Calculated properties

PBEsol run on Bi1 Ga1 Ge1 S4 (I-4m2) finished: volume = 22 A^3/atom